Relaxed structures from a DFT study of these cases:
- Ni in place of one Ta atom 0.6 Å below the N-terminated ε-TaN(10-11) surface
- Ni in place of one Ta atom 0.9 Å below the N-terminated ε-TaN(10-11) surface
- Ni in place of one Ta atom 3.3 Å below the N-terminated ε-TaN(10-11) surface
- Ni in place of one Ta atom 3.7 Å below the N-terminated ε-TaN(10-11) surface

They can include metastable forms, forms that only their symmetry keeps from distorting, and reference structures, such as a clean host or a free molecule. Many lattices were held, and may come from another functional. Learned potentials proposed many of the starting structures, and made any amorphous part.

A slab (45 N, 1 Ni and 44 Ta atoms), relaxed in rev-vdW-DF2 with the first 33 atoms held:
90
Lattice="9.488 0 0 -3.4012 8.8574 0 0 0 25.2" pbc="T T F"
N 0.359 2.33 5.5
N 5.551 5.282 5.5
N 1.255 8.235 5.5
Ta 6.535 0.306 6.053
Ta 2.239 3.258 6.053
Ta -2.057 6.211 6.053
Ta 0.359 0.523 6.462
N 7.238 2.316 6.462
Ta 5.551 3.475 6.462
N 2.942 5.268 6.462
Ta 1.254 6.428 6.462
N -1.355 8.221 6.462
Ta 3.671 0.74 6.87
Ta -0.625 3.692 6.87
Ta 4.566 6.645 6.87
N 3.864 2.828 7.423
N -0.433 5.78 7.423
N 4.759 8.732 7.423
N 5.551 0.68 7.949
N 1.254 3.633 7.949
N 6.446 6.585 7.949
Ta 7.431 1.608 8.502
Ta 3.134 4.561 8.502
Ta -1.162 7.513 8.502
N 2.942 0.666 8.91
Ta 1.254 1.825 8.91
N -1.355 3.619 8.91
Ta 6.446 4.778 8.91
N 3.837 6.571 8.91
Ta 2.15 7.73 8.91
Ta 4.566 2.043 9.318
Ta 0.27 4.995 9.318
Ta 5.462 7.948 9.318
N -0.432 1.182 9.875
N 4.765 4.13 9.88
N 0.468 7.082 9.876
N 6.445 1.984 10.408
N 2.15 4.929 10.403
N -2.146 7.884 10.401
Ta -0.262 8.818 10.948
Ta 8.324 2.919 10.958
Ta 4.035 5.864 10.953
Ta 6.447 0.175 11.356
N 3.843 1.97 11.363
Ta 2.154 3.122 11.355
N -0.461 4.924 11.369
Ta -2.146 6.08 11.361
N 4.73 7.879 11.357
Ta 0.272 0.396 11.765
Ta 5.472 3.358 11.796
Ta 1.168 6.295 11.773
N 0.465 2.49 12.321
N 5.665 5.44 12.343
N 1.365 8.381 12.318
N 2.16 0.33 12.836
N 3.042 6.224 12.84
N 7.344 3.303 12.877
Ta 4.043 1.259 13.407
Ta -0.268 4.22 13.434
Ta 4.913 7.182 13.405
N 9.036 0.316 13.801
Ta 7.361 1.481 13.81
N 4.749 3.278 13.829
Ta 3.047 4.414 13.796
N 0.437 6.206 13.805
Ta -1.257 7.375 13.79
Ta 1.169 1.68 14.207
Ta 2.06 7.582 14.227
Ta 6.363 4.693 14.311
N 6.511 6.775 14.692
N 5.67 0.819 14.757
N 1.366 3.768 14.758
N 3.042 1.588 15.259
N 3.964 7.489 15.322
N -1.22 4.541 15.378
Ta 4.924 2.603 15.904
Ta 0.725 5.542 15.875
Ta 5.955 8.49 15.891
N 0.437 1.635 16.241
Ta 8.184 2.669 16.213
N 5.455 4.543 16.218
Ta 3.848 5.615 16.2
Ta -0.359 8.631 16.242
Ni -1.689 6.223 16.269
N 1.369 7.536 16.295
Ta 6.377 0.116 16.562
Ta 2.089 3.016 16.562
N 6.534 2.008 17.119
N -1.979 7.943 17.065
N 2.22 4.903 17.152

A slab (45 N, 1 Ni and 44 Ta atoms), relaxed in rev-vdW-DF2 with the first 33 atoms held:
90
Lattice="9.488 0 0 -3.4012 8.8574 0 0 0 25.2" pbc="T T F"
N 0.359 2.33 5.5
N 5.551 5.282 5.5
N 1.255 8.235 5.5
Ta 6.535 0.306 6.053
Ta 2.239 3.258 6.053
Ta -2.057 6.211 6.053
Ta 0.359 0.523 6.462
N 7.238 2.316 6.462
Ta 5.551 3.475 6.462
N 2.942 5.268 6.462
Ta 1.254 6.428 6.462
N -1.355 8.221 6.462
Ta 3.671 0.74 6.87
Ta -0.625 3.692 6.87
Ta 4.566 6.645 6.87
N 3.864 2.828 7.423
N -0.433 5.78 7.423
N 4.759 8.732 7.423
N 5.551 0.68 7.949
N 1.254 3.633 7.949
N 6.446 6.585 7.949
Ta 7.431 1.608 8.502
Ta 3.134 4.561 8.502
Ta -1.162 7.513 8.502
N 2.942 0.666 8.91
Ta 1.254 1.825 8.91
N -1.355 3.619 8.91
Ta 6.446 4.778 8.91
N 3.837 6.571 8.91
Ta 2.15 7.73 8.91
Ta 4.566 2.043 9.318
Ta 0.27 4.995 9.318
Ta 5.462 7.948 9.318
N -0.429 1.179 9.877
N 4.763 4.133 9.877
N 0.467 7.083 9.878
N 6.446 1.981 10.405
N 2.15 4.932 10.407
N -2.145 7.885 10.402
Ta 8.331 2.916 10.951
Ta 4.031 5.87 10.952
Ta -0.265 8.823 10.951
Ta 6.444 0.172 11.354
N 3.837 1.975 11.368
Ta 2.152 3.127 11.36
N -0.454 4.922 11.372
Ta -2.137 6.086 11.37
N 4.733 7.879 11.367
Ta 0.277 0.396 11.773
Ta 5.465 3.354 11.773
Ta 1.166 6.299 11.779
N 0.474 2.481 12.333
N 5.657 5.442 12.321
N 1.356 8.39 12.313
N 7.349 3.286 12.843
N 3.054 6.238 12.849
N 2.161 0.331 12.862
Ta 4.036 1.267 13.42
Ta -0.258 4.206 13.43
Ta 4.942 7.171 13.417
N 9.046 0.315 13.79
Ta 7.362 1.477 13.799
N 4.733 3.278 13.807
Ta 3.04 4.435 13.82
N 0.437 6.221 13.821
Ta -1.248 7.379 13.802
Ta 6.361 4.652 14.216
Ta 2.071 7.6 14.212
Ta 1.164 1.681 14.254
N 5.666 0.833 14.73
N 1.345 3.784 14.781
N 6.559 6.746 14.772
N 3.066 1.611 15.319
N -1.261 4.533 15.293
N 3.95 7.506 15.304
Ni -0.183 8.581 15.792
Ta 4.896 2.656 15.865
Ta 0.617 5.668 15.918
Ta 5.79 8.595 15.966
Ta 8.112 2.689 16.222
Ta 3.813 5.639 16.237
N 0.391 1.669 16.304
N 5.593 4.65 16.278
N 1.389 7.557 16.295
Ta 6.327 0.106 16.523
Ta 2.08 3.068 16.552
Ta 7.166 6.036 16.588
N 6.437 2.019 17.11
N 2.172 4.961 17.141
N 6.321 7.503 17.473

A slab (45 N, 1 Ni and 44 Ta atoms), relaxed in rev-vdW-DF2 with the first 33 atoms held:
90
Lattice="9.488 0 0 -3.4012 8.8574 0 0 0 25.2" pbc="T T F"
N 0.359 2.33 5.5
N 5.551 5.282 5.5
N 1.255 8.235 5.5
Ta 6.535 0.306 6.053
Ta 2.239 3.258 6.053
Ta -2.057 6.211 6.053
Ta 0.359 0.523 6.462
N 7.238 2.316 6.462
Ta 5.551 3.475 6.462
N 2.942 5.268 6.462
Ta 1.254 6.428 6.462
N -1.355 8.221 6.462
Ta 3.671 0.74 6.87
Ta -0.625 3.692 6.87
Ta 4.566 6.645 6.87
N 3.864 2.828 7.423
N -0.433 5.78 7.423
N 4.759 8.732 7.423
N 5.551 0.68 7.949
N 1.254 3.633 7.949
N 6.446 6.585 7.949
Ta 7.431 1.608 8.502
Ta 3.134 4.561 8.502
Ta -1.162 7.513 8.502
N 2.942 0.666 8.91
Ta 1.254 1.825 8.91
N -1.355 3.619 8.91
Ta 6.446 4.778 8.91
N 3.837 6.571 8.91
Ta 2.15 7.73 8.91
Ta 4.566 2.043 9.318
Ta 0.27 4.995 9.318
Ta 5.462 7.948 9.318
N -0.428 1.178 9.879
N 4.764 4.132 9.875
N 0.466 7.084 9.878
N 6.446 1.979 10.403
N 2.15 4.933 10.405
N -2.146 7.889 10.406
Ta 4.034 5.869 10.95
Ta 8.331 2.916 10.952
Ta -0.267 8.824 10.954
Ta 6.443 0.171 11.354
N 3.836 1.973 11.368
Ta 2.152 3.128 11.357
N -0.452 4.923 11.373
Ta -2.13 6.091 11.375
N 4.732 7.879 11.367
Ta 0.277 0.398 11.78
Ta 5.468 3.352 11.769
Ta 1.167 6.3 11.777
N 0.473 2.488 12.328
N 5.665 5.439 12.32
N 1.356 8.387 12.31
N 7.351 3.282 12.844
N 3.054 6.232 12.843
N 2.157 0.325 12.878
Ta 4.029 1.266 13.425
Ta -0.262 4.22 13.433
Ta 4.937 7.17 13.412
N 9.033 0.319 13.807
Ta 7.346 1.473 13.807
N 4.745 3.274 13.8
Ta 3.052 4.427 13.807
N 0.441 6.226 13.821
Ta -1.246 7.374 13.802
Ta 1.161 1.71 14.239
Ta 6.366 4.642 14.217
Ta 2.068 7.59 14.212
N 5.642 0.815 14.745
N 1.351 3.8 14.772
N 6.558 6.725 14.756
N 3.064 1.665 15.305
N -1.261 4.543 15.321
N 3.955 7.501 15.276
Ta 4.924 2.644 15.848
Ta 0.696 5.622 15.913
Ta 5.86 8.558 15.911
Ta 8.118 2.678 16.222
Ta 3.856 5.65 16.218
N 0.395 1.693 16.277
N 5.589 4.6 16.252
N 1.427 7.547 16.318
Ta 6.366 0.079 16.526
Ta 2.095 3.039 16.529
Ni -0.451 7.886 16.457
Ta 7.17 6.01 16.601
N 6.437 1.974 17.128
N 2.225 4.941 17.134
N -2.205 7.861 17.137

A slab (45 N, 1 Ni and 44 Ta atoms), relaxed in rev-vdW-DF2 with the first 33 atoms held:
90
Lattice="9.488 0 0 -3.4012 8.8574 0 0 0 25.2" pbc="T T F"
N 0.359 2.33 5.5
N 5.551 5.282 5.5
N 1.255 8.235 5.5
Ta 6.535 0.306 6.053
Ta 2.239 3.258 6.053
Ta -2.057 6.211 6.053
Ta 0.359 0.523 6.462
N 7.238 2.316 6.462
Ta 5.551 3.475 6.462
N 2.942 5.268 6.462
Ta 1.254 6.428 6.462
N -1.355 8.221 6.462
Ta 3.671 0.74 6.87
Ta -0.625 3.692 6.87
Ta 4.566 6.645 6.87
N 3.864 2.828 7.423
N -0.433 5.78 7.423
N 4.759 8.732 7.423
N 5.551 0.68 7.949
N 1.254 3.633 7.949
N 6.446 6.585 7.949
Ta 7.431 1.608 8.502
Ta 3.134 4.561 8.502
Ta -1.162 7.513 8.502
N 2.942 0.666 8.91
Ta 1.254 1.825 8.91
N -1.355 3.619 8.91
Ta 6.446 4.778 8.91
N 3.837 6.571 8.91
Ta 2.15 7.73 8.91
Ta 4.566 2.043 9.318
Ta 0.27 4.995 9.318
Ta 5.462 7.948 9.318
N -0.427 1.179 9.876
N 4.76 4.13 9.876
N 0.465 7.081 9.87
N 6.446 1.979 10.402
N 2.148 4.929 10.405
N -2.142 7.88 10.422
Ta 8.33 2.917 10.947
Ta 4.031 5.868 10.949
Ta -0.272 8.814 10.956
Ta 6.44 0.171 11.355
N 3.84 1.968 11.361
Ta 2.153 3.119 11.355
N -0.457 4.935 11.378
Ta -2.149 6.074 11.353
N 4.727 7.878 11.355
Ta 0.276 0.39 11.776
Ta 5.465 3.352 11.768
Ta 1.166 6.3 11.779
N 0.465 2.49 12.312
N 5.663 5.449 12.32
N 1.354 8.385 12.315
N 7.343 3.278 12.832
N 3.054 6.241 12.843
N 2.152 0.294 12.876
Ta 4.021 1.258 13.399
Ta -0.262 4.224 13.414
Ta 4.938 7.173 13.407
N 9.04 0.315 13.803
Ta 7.354 1.472 13.79
N 4.734 3.259 13.799
Ta 3.059 4.431 13.794
N 0.425 6.229 13.813
Ni -1.076 7.512 14.007
Ta 1.17 1.688 14.194
Ta 6.353 4.642 14.209
Ta 2.057 7.596 14.21
N 5.654 0.839 14.745
N 1.365 3.781 14.74
N 6.604 6.772 14.728
N 3.03 1.569 15.271
N -1.255 4.564 15.286
N 3.935 7.502 15.277
Ta 0.659 5.61 15.846
Ta 4.947 2.634 15.874
Ta 5.827 8.583 15.883
Ta 8.172 2.709 16.2
Ta 3.898 5.652 16.209
N 0.437 1.683 16.264
N 5.63 4.609 16.269
N 1.324 7.597 16.27
Ta -0.394 8.635 16.278
Ta 6.393 0.134 16.536
Ta 2.076 3.075 16.539
Ta -2.237 6.068 16.455
N 6.532 2.034 17.098
N 2.226 4.986 17.073
N -2.075 7.966 17.077

A slab (45 N, 1 Ni and 44 Ta atoms), relaxed in rev-vdW-DF2 with the first 33 atoms held:
90
Lattice="9.488 0 0 -3.4012 8.8574 0 0 0 25.2" pbc="T T F"
N 0.359 2.33 5.5
N 5.551 5.282 5.5
N 1.255 8.235 5.5
Ta 6.535 0.306 6.053
Ta 2.239 3.258 6.053
Ta -2.057 6.211 6.053
Ta 0.359 0.523 6.462
N 7.238 2.316 6.462
Ta 5.551 3.475 6.462
N 2.942 5.268 6.462
Ta 1.254 6.428 6.462
N -1.355 8.221 6.462
Ta 3.671 0.74 6.87
Ta -0.625 3.692 6.87
Ta 4.566 6.645 6.87
N 3.864 2.828 7.423
N -0.433 5.78 7.423
N 4.759 8.732 7.423
N 5.551 0.68 7.949
N 1.254 3.633 7.949
N 6.446 6.585 7.949
Ta 7.431 1.608 8.502
Ta 3.134 4.561 8.502
Ta -1.162 7.513 8.502
N 2.942 0.666 8.91
Ta 1.254 1.825 8.91
N -1.355 3.619 8.91
Ta 6.446 4.778 8.91
N 3.837 6.571 8.91
Ta 2.15 7.73 8.91
Ta 4.566 2.043 9.318
Ta 0.27 4.995 9.318
Ta 5.462 7.948 9.318
N -0.433 1.179 9.872
N 4.763 4.131 9.872
N 0.467 7.088 9.879
N 6.441 1.98 10.411
N 2.151 4.912 10.398
N -2.145 7.888 10.407
Ta 8.323 2.912 10.949
Ta 4.033 5.857 10.947
Ta -0.248 8.847 10.996
N 3.848 1.973 11.304
Ta 6.428 0.17 11.363
Ta 2.171 3.102 11.36
N -0.465 4.916 11.361
Ta -2.15 6.075 11.351
N 4.719 7.876 11.358
Ta 0.252 0.4 11.777
Ta 5.419 3.313 11.799
Ta 1.174 6.283 11.769
N 0.476 2.476 12.33
N 5.653 5.441 12.311
N 1.372 8.337 12.3
N 2.1 0.309 12.836
N 7.334 3.281 12.832
N 3.054 6.222 12.848
Ta -0.264 4.207 13.41
Ta 4.92 7.171 13.409
N 9.013 0.338 13.825
Ni 3.728 0.843 13.844
Ta 7.321 1.48 13.813
N 4.774 3.285 13.804
Ta 3.078 4.408 13.797
N 0.436 6.217 13.803
Ta -1.261 7.381 13.801
Ta 1.174 1.655 14.246
Ta 6.362 4.662 14.2
Ta 2.058 7.619 14.194
N 1.363 3.763 14.747
N 5.644 0.804 14.763
N 6.531 6.748 14.757
N -1.253 4.553 15.292
N 3.926 7.487 15.289
N 3.068 1.593 15.627
Ta 4.931 2.636 15.786
Ta 0.634 5.615 15.876
Ta 5.817 8.547 15.893
Ta 8.123 2.702 16.227
Ta 3.869 5.639 16.214
N 0.37 1.688 16.284
N 5.624 4.619 16.261
N 1.312 7.598 16.262
Ta -0.476 8.528 16.268
Ta 6.382 0.116 16.542
Ta -2.24 6.022 16.542
Ta 1.987 3.117 16.571
N 6.45 2.008 17.105
N 2.21 5.014 17.117
N -2.14 7.91 17.163

A slab (45 N, 1 Ni and 44 Ta atoms), relaxed in rev-vdW-DF2 with the first 33 atoms held:
90
Lattice="9.488 0 0 -3.4012 8.8574 0 0 0 25.2" pbc="T T F"
N 0.359 2.33 5.5
N 5.551 5.282 5.5
N 1.255 8.235 5.5
Ta 6.535 0.306 6.053
Ta 2.239 3.258 6.053
Ta -2.057 6.211 6.053
Ta 0.359 0.523 6.462
N 7.238 2.316 6.462
Ta 5.551 3.475 6.462
N 2.942 5.268 6.462
Ta 1.254 6.428 6.462
N -1.355 8.221 6.462
Ta 3.671 0.74 6.87
Ta -0.625 3.692 6.87
Ta 4.566 6.645 6.87
N 3.864 2.828 7.423
N -0.433 5.78 7.423
N 4.759 8.732 7.423
N 5.551 0.68 7.949
N 1.254 3.633 7.949
N 6.446 6.585 7.949
Ta 7.431 1.608 8.502
Ta 3.134 4.561 8.502
Ta -1.162 7.513 8.502
N 2.942 0.666 8.91
Ta 1.254 1.825 8.91
N -1.355 3.619 8.91
Ta 6.446 4.778 8.91
N 3.837 6.571 8.91
Ta 2.15 7.73 8.91
Ta 4.566 2.043 9.318
Ta 0.27 4.995 9.318
Ta 5.462 7.948 9.318
N -0.433 1.179 9.871
N 4.764 4.13 9.872
N 0.467 7.089 9.881
N 6.442 1.979 10.412
N 2.151 4.915 10.398
N -2.146 7.886 10.406
Ta 8.323 2.911 10.949
Ta 4.034 5.856 10.948
Ta -0.251 8.846 10.993
N 3.846 1.973 11.303
Ta 6.428 0.171 11.366
Ta 2.171 3.104 11.358
N -0.464 4.916 11.362
Ta -2.149 6.073 11.35
N 4.717 7.875 11.36
Ta 0.25 0.398 11.775
Ta 5.419 3.31 11.8
Ta 1.174 6.286 11.773
N 0.476 2.474 12.327
N 5.655 5.437 12.311
N 1.369 8.35 12.32
N 2.096 0.305 12.834
N 7.337 3.278 12.833
N 3.057 6.222 12.848
Ta -0.259 4.203 13.41
Ta 4.927 7.166 13.412
N 9.017 0.33 13.823
Ni 3.776 0.779 13.797
Ta 7.331 1.476 13.813
N 4.775 3.283 13.806
Ta 3.083 4.406 13.794
N 0.441 6.215 13.806
Ta -1.259 7.375 13.798
Ta 1.177 1.653 14.238
Ta 6.365 4.656 14.201
Ta 2.073 7.606 14.204
N 1.369 3.76 14.743
N 5.666 0.793 14.771
N 6.537 6.742 14.758
N -1.246 4.547 15.294
N 3.939 7.482 15.298
N 3.068 1.579 15.539
Ta 4.936 2.632 15.789
Ta 0.644 5.607 15.878
Ta 5.83 8.541 15.894
Ta 8.137 2.696 16.227
Ta 3.878 5.63 16.216
N 0.387 1.683 16.282
N 5.631 4.612 16.262
N 1.316 7.589 16.262
Ta -0.462 8.539 16.261
Ta 6.389 0.114 16.55
Ta -2.231 6.017 16.543
Ta 2.02 3.102 16.554
N 6.466 2.006 17.104
N 2.218 5 17.114
N -2.123 7.908 17.156
